Calculated properties

According to r2SCAN+rVV10, Cs2KSbF6 in P4/nmm has a magnetic moment per atom of 0.0 μB per atom. According to HSEsol, Li3TlO3 in P21/c has a magnetic moment per atom of 0.0 μB per atom. According to r²SCAN, LuNpO4 in P4/mmm has a volume per atom of 12 Å3/atom. At the r²SCAN level, RbY2Cl7 in C2/m (spin polarisation off) shows a volume per atom of 29 Å3/atom. At the r2SCAN+rVV10 level, AcAsSe in P21/m shows an E_form of -1.8 eV atom⁻¹. At the HSE level, Tl3Hf2Br9 in P63/m shows a computed smallest direct gap of 1.38 eV and a computed energy gap including spin-orbit interaction of 1.23 eV. At the r2SCAN+rVV10 level, AuCOCl in Cmcm shows a G of 7 GPa and an E of 17 GPa. At the r²SCAN level, Y2Ni11Al6 in R-3m shows a density of 6.46 g/cm³, a formation energy with respect to competing phases of 78 meV/atom, a cohesive energy of 4.76 eV atom⁻¹ and a DOS at E_F of 0.56 per eV per atom. At the r²SCAN level, Li2TaB4 in P6/mmm shows a magnetic moment per atom of 0.0 μB per atom. At the r2SCAN+rVV10 level, Al3CrO4(OH)4 in Pm shows a magnetic moment per atom of 0.0 μB per atom. At the r²SCAN level, LaRe2B2 in I4/mmm shows a volume per atom of 17 Å3/atom. At the r2SCAN+U level, CaMn3Si4O12 in Im-3 shows an E_form of -2.7 eV atom⁻¹. According to r²SCAN, UNpF9 in P422 has an E_form of -3.8 eV atom⁻¹. At the r²SCAN level, BaWON2 in P31 shows an E_form of -1.6 eV atom⁻¹. At the r2SCAN+D4 level, HgCH4 in P21/m shows a density of 4.64 g/cm³ and a formation energy with respect to competing phases of 265 meV/atom. At the r²SCAN level, Ta2VNi3 in P63/mmc shows a maximum atomic magnetic moment μ_max of 0.28 μ_B, a saturation magnetisation μ_0M_s of 0.15 T, an abs(P(E_F)) of 27 % and an E(lowest non-FM order) − E(FM) of 5 meV per magnetic atom.